Compound & Case & Method & Bader partial charge q on one oxygen atom lying 3.2 Å from the defect center [e] & Bader partial charge q on one oxygen atom lying 3.3 Å from the defect center [e] & Bader partial charge q on one silicon atom lying 3.4 Å from the defect center [e] & Bader partial charge q on one silicon atom lying 3.6 Å from the defect center [e] & Bader partial charge q on one oxygen atom lying 3.7 Å from the defect center [e] & Bader partial charge q on one silicon atom lying 4.0 Å from the defect center [e] \\
\hline
α-quartz SiO$_2$ & (C$_{\mathrm{O}}$–C$_{\mathrm{Si}}$) defect complex, charge state 0 & r²SCAN & -1.61 & -1.61 & 3.22 & 3.23 & -1.62 & 3.24 \\